{"formula": "SO2 on Si(111) terminated by one H atom per surface Si atom", "case": "molecular adsorption, coverage 0.87 nm⁻²", "xc": "r2SCAN+rVV10", "d_min(S_ads···H_surf), nonbonded [Å]": 2.54, "largest change in S-O bond length on adsorption [Å]": 0.002}